Calculated properties

* Al2In3AsSb4 (100) surface (C2, No. 5), 9.9 Å slab: HSE06 surface energy 0.68 J/m2
* Pt3Ti2 (010) surface (Cmcm, No. 63), 4.7 Å slab: r2SCAN surface energy 1.61 J/m2
* TiWTa2C4 (100) surface (I-4m2, No. 119), 11.0 Å slab: HSE06 (remark: doubtful: it includes the strain energy of another functional's geometry) surface energy 1.59 J/m2
* CdSr2O3 (10-10) surface (P-3m1, No. 164), 6.1 Å slab: HSE06 (remark: doubtful: the cells may differ in a second way, such as a distortion that only some of them made, so their differences needn't come from the stated change) surface energy 1.14 J/m2
* InCoTiHf (110) surface (P4mm, No. 99), 8.4 Å slab: vdW-DF2 (remark: doubtful: it includes the strain energy of another functional's geometry) surface energy 0.85 J/m2
* Pd7Fe5 (100) surface (C2/m, No. 12), 6.6 Å slab: r2SCAN+rVV10 (remark: doubtful: it includes the strain energy of another functional's geometry) surface energy 2.47 J/m2
* V2NiS4 (010) surface (C2/m, No. 12), 6.3 Å slab: LDA (remark: doubtful: it includes the strain energy of another functional's geometry) surface energy 0.98 J/m2
* NbIr8 (I4/mmm), (110) surface, 5.8 Å film: PBEsol surface energy 3.16 J/m2
* SrMg2As2 (P-3m1), (11-20) surface, 4.4 Å film: MACE-MPA-0 (machine-learned potential) surface energy 0.69 J/m2
* Hf5N4 (101) surface (I4/m, No. 87), 11.5 Å slab: PET-OMAD-S (machine-learned potential) surface energy 2.26 J/m2
* InMgCa3 (001) surface (Cmcm, No. 63), 5.4 Å slab: HSE06 (remark: doubtful: it includes the strain energy of another functional's geometry) surface energy 0.58 J/m2
* AlCuCr (101) surface (P4/nmm, No. 129), 8.3 Å slab: WC (remark: doubtful: it includes the strain energy of another functional's geometry) surface energy 2.38 J/m2
* Na (111) surface (Im-3m, No. 229), 14.5 Å slab: HSE06 (remark: doubtful: it includes the strain energy of another functional's geometry) surface energy 0.28 J/m2 [experiment: Na (Im-3m): mean surface energy 0.28 J/m²]
* Ti2Si (10-10) surface (P-62m, No. 189), 17.7 Å slab: GAM (remark: doubtful: it includes the strain energy of another functional's geometry) surface energy 2.82 J/m2
* Rh3Ta (10-10) surface (P63/mmc, No. 194), 9.5 Å slab: PBEsol surface energy 2.96 J/m2
* Co2Ge (Pnma), (100) surface, 9.9 Å film: r2SCAN+rVV10 (remark: doubtful: it includes the strain energy of another functional's geometry) surface energy 1.80 J/m2
* Y2GeAs (Cmcm), (001) surface, 7.9 Å film: LDA (remark: doubtful: it includes the strain energy of another functional's geometry) surface energy 1.42 J/m2
* Ag4SiSe4 (Cm), (010) surface, 4.4 Å film: r2SCAN surface energy 0.42 J/m2
* half-Heusler IrTaGe (110) surface, 6.3 Å slab: r2SCAN surface energy 2.59 J/m2
* Co5Fe2Ge (100) surface (Pbam, No. 55), 9.7 Å slab: MACE-MPA-0 (machine-learned potential) surface energy 2.21 J/m2
* ScNiSn (F-43m), (110) surface, 6.5 Å film: mBEEF (remark: doubtful: it includes the strain energy of another functional's geometry) surface energy 1.42 J/m2
* NiCoFe (001) surface (Pnma, No. 62), 7.4 Å slab: HSE06 (remark: doubtful: it includes the strain energy of another functional's geometry) surface energy 1.52 J/m2
* Ca2SrTe3 (001) surface (Immm, No. 71), 13.6 Å slab: vdW-DF3-opt2 surface energy 0.80 J/m2
* BiY4Te3 (100) surface (I4/mmm, No. 139), 6.1 Å slab: r2SCAN surface energy 0.36 J/m2
* WPt5 (Cmmm), (010) surface, 17.6 Å film: optB88-vdW (remark: doubtful: it includes the strain energy of another functional's geometry) surface energy 1.94 J/m2
* Ba3Ti2O6 (I4/mmm), (101) surface, 7.8 Å film: PBEsol surface energy 0.90 J/m2
* orthorhombic NiGe (Pnma), (010) surface, 5.1 Å film: vdW-DF-cx (remark: doubtful: it includes the strain energy of another functional's geometry) surface energy 1.86 J/m2
* BiSn2AgNi3 (010) surface (Cm, No. 8), 4.2 Å slab: HISS (remark: doubtful: it includes the strain energy of another functional's geometry) surface energy 0.94 J/m2
* InBa4O (001) surface (I41/a, No. 88), 4.5 Å slab: SevenNet-0 (machine-learned potential) surface energy 0.19 J/m2
* Sc2PBi (11-20) surface (P63/mmc, No. 194), 5.7 Å slab: r2SCAN surface energy 1.21 J/m2
* AlIn4PSb4 (100) surface (Imm2, No. 44), 4.4 Å slab: MACE-MPA-0 (machine-learned potential) surface energy 0.34 J/m2
* La3FeAl3Si2 (P-62m), (10-10) surface, 6.1 Å film: HSE06 (remark: doubtful: it includes the strain energy of another functional's geometry) surface energy 0.79 J/m2